Within DFT (r2SCAN), Sc2Pd2Ag (P4/mbm) is found to have an ε″ (interband, 3 eV) of 11 and an ε″ (interband, 5 eV) of 8.2.
Cu6AlSn (P-6m2) was studied in DFT (r2SCAN), where its ε″ (interband, 0.5 eV) equals 67, its ε″ (interband, 0.75 eV) equals 18, its ε″ (interband, 1 eV) equals 7.5, its ε″ (interband, 1.25 eV) equals 4.2, its ε″ (interband, 1.5 eV) equals 3.3 and its ε″ (interband, 2 eV) equals 3.8.